{"formula": "Al-terminated CsCl-type NiAl(100) with 3.8 Cl atoms per nm², deposited at random and annealed", "case": "arithmetic mean, n = 2 samples, simulation cell 131 Å² in area", "xc": "r2SCAN meta-GGA", "mean Al-Cl nearest-neighbour distance for bonds between added atoms and the substrate [angstrom]": 2.34}